Simulation summary

Compound & Case & Method & Remark & ¹¹⁵In quadrupole coupling C_Q (eQV_zz/h) [MHz] & Electric field gradient asymmetry parameter \\
\hline
low-density a-InGaZnO$_4$ (ρ = 4.75 g/cm³) & In atom (neighbours O at 1.99, 2.02, 2.15 and 2.24 Å; nearest metal Ga at 2.90 Å; 2.22 Å from the defect) at an O vacancy (charge +2; the missing O was bonded to 2 In and 1 Ga; nearest metals In at 2.2 Å, Ga at 2.3 Å, Zn at 2.8 Å and In at 3.3 Å) & HSE06 on r²SCAN geometries & such values missed their lab check, which had only other elements; a learned potential made the glass; includes a lasting rearrangement of the glass & 646 & 0.84 \\